First-principles data

DFT-r2SCAN run on monoclinic LaPdS3Sc (space group P21/m, #11) finished: S 3p orbital occupancy per atom = 4.7, mean energy of the filled sulfur 3p states measured from the Fermi level = -4.05 eV